Calculated properties

crystal & case & method & remark & result \\
\hline
AlN (aluminum nitride) & substitutional Li on the Al site neighboring substitutional S on the N site, charge 0, spin 1/2, about Cs symmetry, nucleus: Al with 4 N at 1.89 to 1.90 Å, 1.89 Å from the atom with the most spin & PBEsol on HSE06 geometries & - & ²⁷Al quadrupolar coupling constant 3.36 MHz; spin-up minus spin-down electron count in the atom's Voronoi cell -0.001 electrons \\
alpha-Al2O3 & substitutional Co on the Al site, charge +1, spin 1/2, about C3 symmetry, nucleus: Al with 6 O at 1.84 to 1.98 Å, 2.8 Å from the atom with the most spin, mean of 3 alike & DD-PBE0 on HSE06 geometries & the sign means little, as η is near 1 & ²⁷Al quadrupolar coupling constant -1.93 MHz \\